DFT results

| crystal | system | functional | remark | result |
|---|---|---|---|---|
| In_Hf near the a-HfO2/a-InGaZn4O7 interface | distance to interface 2 = 0.6 Å, in a-HfO2, O coordination number 7 | TASK | one site in one model; involves a charge at which the stack's own anions bond to each other; not converged with the cell's size; the same calculation in HSE06 missed its lab check | defect level (+1/-1) above EV of a-InGaZn4O7 0.38 eV |
| N substituting for O, with H added, near the a-Al2O3/a-InGaZn4O7 interface | depth in a-InGaZn4O7 = 2.2 Å, relative to interface 1 | DFT-HSE06 | one site in one model; a metastable level; the glass itself may hold the carrier; the passivant doesn't stay bonded at the defect; includes a wider rearrangement of the stack; its depth differs with its charge; this method missed its lab check | defect level (+3/+2) above EV of a-InGaZn4O7 1.50 eV |